Calculated properties

At the DFT (r2SCAN) level, CaCo5As3 (Cmcm) shows a density of 7.21 g/cm³, an energy above competing phases of 69 meV/atom, a cohesive energy of 4.12 eV/atom and a states at Fermi level of 0.36 per eV per atom.